A surface Ir atom (bonded to 9 Ir, and to Sn of the adsorbate; level with the adsorbate-free surface's top heavy atom) beside intact adsorbed SnCl4 on adsorbate-free Ir (111) facet (adsorbed at an areal density of 0.98/nm²) was studied in RPBE ΔSCF on r2SCAN+rVV10 geometries (remark: its lab check passed, but had no case like this; partly dissociated, with a bond stretched by over 18%; at best metastable, as a reacted form is lower), where its binding energy of the Ir 4f7/2 photoemission line (zero at the Fermi level, calibrated using one measured line) equals 60.26 eV and its Ir 4f7/2 core-level shift with respect to the substrate line equals -0.55 eV.